{"formula": "ordered Na0.5Li0.5O", "sg": "P-6m2", "xc": "DFT (LDA)", "c44 [GPa]": -19.10}
{"formula": "MgPtPdAu intermetallic", "sg": "Pmmm", "xc": "hybrid DFT (HSE06)", "average volume per atom [Å^3/atom]": 15.8}
{"formula": "hafnium molybdenum tin sulfide HfMoSn2S8", "sg": "C2/m", "xc": "DFT-PBEsol", "remark": "without LO-TO splitting", "highest Γ-point phonon frequency [1/cm]": 337}
{"formula": "Ti10CdIn intermetallic", "sg": "C2/m", "case": "-3% uniaxial strain along [100]", "xc": "PET-OMAD-S (machine-learned potential)", "remark": "doubtful: it relaxed to a cell whose proportions differ from the given one's by over 8%", "average volume per atom [Å^3/atom]": 17.1}